Simulation summary

| Formula | Symmetry | Case | Functional | Remark | Result |
|---|---|---|---|---|---|
| MgCl2(10-14) slab | - | reaction Mg(hfac)2* → Mg vacancy + Mg(hfac)2(g) at a top Mg atom (originally bonded to 5 Cl), 1.56 nm^2 surface supercell | HSE06-D3(BJ)//r²SCAN+rVV10 | not checked against measurements | desorption energy of the etch product 2.12 eV |
| HfO2 | Pca21 | Ta on Hf's site, net spin 0 μB at charge -3 and 1 μB at charge -4 | HSE06 hybrid DFT | such values missed their lab check | emission width at 0 K (hole capture at charge -4) 0.40 eV |